DFT-HSE06 run on Ti2N2S in Cmc21, #36, (010) facet, 11.8 Å thick finished: calculated band gap = 2.51 eV